DFT results

a-InGaZnO4 obtained at a quenching rate of 270 K ps⁻¹, Ga atom (bonded to 4 O; 3.22 Å from the defect) at an O vacancy (charge +2; the missing O was bonded to 2 In and 1 Ga; nearest metals In at 2.6 Å, In at 2.6 Å, Zn at 2.8 Å, In at 2.9 Å and Ga at 3.1 Å) by r2SCAN (remark: not checked against measurements; a learned potential made the glass; without the cell's charged background, about 0.2 eV higher per unit of positive charge; with the core hole its sign may differ) -> Ga 1s binding energy shift in the initial-state approximation, relative to the Ga mean in the pristine film -0.04 eV, ΔEB(Ga 1s, initial state) with respect to the same site in the defect-free cell -0.15 eV
a-GaZnO (Ga:Zn = 1:2), Ga atom (bonded to 4 O; 3.52 Å from the defect) at interstitial H (charge -1; as H on metal; nearest metals Ga at 1.5 Å, Zn at 2.2 Å, Zn at 2.3 Å, Zn at 2.9 Å and Zn at 3.4 Å) by r2SCAN (remark: not checked against measurements; a learned potential made the glass; usually not the lowest form at this charge; without the cell's charged background, about 0.2 eV higher per unit of positive charge; with the core hole its sign may differ) -> Ga 1s binding energy shift in the initial-state approximation, relative to the Ga mean in the pristine film 0.37 eV, ΔEB(Ga 1s, initial state) with respect to the same site in the defect-free cell 0.14 eV
a-InGaO (In:Ga = 1:2), Ga atom (bonded to 5 O; to 4 O without the defect; 3.50 Å from the defect) at an O vacancy (charge 0; the missing O was bonded to 2 In and 2 Ga; nearest metals Ga at 1.8 Å, In at 1.8 Å, Ga at 2.2 Å, In at 2.8 Å and Ga at 3.5 Å) by r2SCAN (remark: not checked against measurements; a learned potential made the glass; includes a lasting rearrangement of the glass; with the core hole its sign may differ) -> Ga 1s binding energy shift in the initial-state approximation, relative to the Ga mean in the pristine film -0.22 eV, ΔEB(Ga 1s, initial state) with respect to the same site in the defect-free cell -0.26 eV
amorphous In-Ga-Zn oxide (In:Ga:Zn = 1:1:4), Ga atom (bonded to 4 O; 3.43 Å from the defect) at an O vacancy holding one H (charge +1; as H on metal; the missing O was bonded to 1 In and 3 Zn; nearest metals Zn at 1.9 Å, Zn at 1.9 Å, Zn at 1.9 Å, In at 2.4 Å and Zn at 3.4 Å) by r2SCAN (remark: not checked against measurements; a learned potential made the glass; without the cell's charged background, about 0.2 eV higher per unit of positive charge; with the core hole its sign may differ) -> Ga 1s binding energy shift in the initial-state approximation, relative to the Ga mean in the pristine film 0.26 eV, ΔEB(Ga 1s, initial state) with respect to the same site in the defect-free cell 0.23 eV
amorphous Ga2O3, Ga atom (bonded to 4 O; 3.76 Å from the defect) at interstitial H (charge -1; as a hydroxyl; nearest metals Ga at 2.4 Å, Ga at 2.7 Å, Ga at 2.8 Å, Ga at 2.9 Å and Ga at 3.1 Å) by r2SCAN (remark: not checked against measurements; a learned potential made the glass; metals trap two of the electrons, and in HSE06 such forms are almost never as stable as charge +1; without the cell's charged background, about 0.2 eV higher per unit of positive charge; with the core hole its sign may differ) -> Ga 1s binding energy shift in the initial-state approximation, relative to the Ga mean in the pristine film 0.17 eV, ΔEB(Ga 1s, initial state) with respect to the same site in the defect-free cell 0.07 eV
amorphous Ga-Zn oxide (Ga:Zn = 5:1), Ga atom (bonded to 4 O; 3.94 Å from the defect) at interstitial H (charge -1; as H on metal; nearest metals Zn at 1.7 Å, Ga at 1.7 Å, Zn at 3.1 Å, Ga at 3.2 Å and Zn at 3.2 Å) by r2SCAN (remark: not checked against measurements; a learned potential made the glass; usually not the lowest form at this charge; includes a lasting rearrangement of the glass; without the cell's charged background, about 0.2 eV higher per unit of positive charge; with the core hole its sign may differ) -> Ga 1s binding energy shift in the initial-state approximation, relative to the Ga mean in the pristine film -0.27 eV, ΔEB(Ga 1s, initial state) with respect to the same site in the defect-free cell -0.29 eV
a-GaZnO (Ga:Zn = 2:1), Ga atom (bonded to 5 O; 3.85 Å from the defect) at an O vacancy holding one H (charge -1; as H on metal; the missing O was bonded to 2 Ga and 2 Zn; nearest metals Ga at 1.1 Å, Ga at 1.7 Å, Zn at 2.5 Å, Ga at 3.2 Å and Zn at 3.4 Å) by r2SCAN (remark: not checked against measurements; a learned potential made the glass; metals trap two of the electrons, and in HSE06 such forms are almost never as stable as charge +1; includes a lasting rearrangement of the glass; without the cell's charged background, about 0.2 eV higher per unit of positive charge; with the core hole its sign may differ) -> Ga 1s binding energy shift in the initial-state approximation, relative to the Ga mean in the pristine film -0.48 eV, ΔEB(Ga 1s, initial state) with respect to the same site in the defect-free cell -0.45 eV
a-InGaO (In:Ga = 3:1), Ga atom (bonded to 4 O; 3.29 Å from the defect) at interstitial H (charge +1; as a hydroxyl; nearest metals In at 2.6 Å, In at 2.7 Å, In at 2.8 Å, In at 2.9 Å and In at 3.0 Å) by r2SCAN (remark: not checked against measurements; a learned potential made the glass; includes a lasting rearrangement of the glass; without the cell's charged background, about 0.2 eV higher per unit of positive charge; with the core hole its sign may differ) -> Ga 1s binding energy shift in the initial-state approximation, relative to the Ga mean in the pristine film 0.13 eV, ΔEB(Ga 1s, initial state) with respect to the same site in the defect-free cell 0.09 eV
amorphous In-Ga-Zn oxide (In:Ga:Zn = 1:3:2), Ga atom (bonded to 4 O; 3.23 Å from the defect) at interstitial H (charge -1; as H on metal; nearest metals Zn at 1.6 Å, In at 2.1 Å, Ga at 2.4 Å, Ga at 3.1 Å and Ga at 3.2 Å) by r2SCAN (remark: not checked against measurements; a learned potential made the glass; usually not the lowest form at this charge; includes a lasting rearrangement of the glass; without the cell's charged background, about 0.2 eV higher per unit of positive charge; with the core hole its sign may differ) -> Ga 1s binding energy shift in the initial-state approximation, relative to the Ga mean in the pristine film 0.16 eV, ΔEB(Ga 1s, initial state) with respect to the same site in the defect-free cell -0.05 eV
amorphous phase of In-Ga-Zn-O with 1:2:1 cation stoichiometry, Ga atom (bonded to 4 O; to 5 O without the defect; 3.34 Å from the defect) at interstitial H (charge +1; as a hydroxyl; nearest metals In at 2.7 Å, Ga at 2.9 Å, In at 2.9 Å, Ga at 3.2 Å and Ga at 3.3 Å) by r2SCAN (remark: not checked against measurements; a learned potential made the glass; includes a lasting rearrangement of the glass; without the cell's charged background, about 0.2 eV higher per unit of positive charge; with the core hole its sign may differ) -> Ga 1s binding energy shift in the initial-state approximation, relative to the Ga mean in the pristine film -0.27 eV, ΔEB(Ga 1s, initial state) with respect to the same site in the defect-free cell -0.02 eV
amorphous phase of In-Ga-Zn-O with 1:4:1 cation stoichiometry, Ga atom (neighbours O at 1.91, 1.94, 1.99, 2.00, 2.01 and 2.33 Å; nearest metal Ga at 2.82 Å), quenched structure 1, no defects by r2SCAN (remark: not checked against measurements; a learned potential made the glass) -> Ga 1s binding energy shift in the initial-state approximation, relative to the Ga mean in the pristine film -0.23 eV
amorphous phase of In-Ga-Zn-O with 4:1:1 cation stoichiometry, Ga atom (bonded to 5 O; 3.42 Å from the defect) at an O vacancy (charge 0; the missing O was bonded to 3 In and 1 Zn; nearest metals In at 1.7 Å, In at 2.1 Å, Zn at 2.3 Å, In at 2.4 Å and Zn at 3.3 Å) by r2SCAN (remark: not checked against measurements; a learned potential made the glass; it may ionize in a larger cell; with the core hole its sign may differ) -> Ga 1s binding energy shift in the initial-state approximation, relative to the Ga mean in the pristine film 0.06 eV, ΔEB(Ga 1s, initial state) with respect to the same site in the defect-free cell 0.08 eV